DFT results

With r2SCAN+rVV10, we obtain for a 6-atom Al cluster on the β-Si<sub>3</sub>N<sub>4</sub>(10-10) surface terminated by 4.5 NH<sub>2</sub> and 4.5 NH per nm² (energetically preferred 3D or upright adsorption geometry) a shortest Al-Al distance in the cluster of 2.50 Å, a distance to the nearest surface N atom of 2.02 Å, a total Hirshfeld spin moment of the cluster of 0.0 μ_B and a cluster–support adhesion energy, E<sub>adh</sub> (gas-phase cluster fixed in the adsorbed geometry as reference, positive for binding) of 3.26 eV.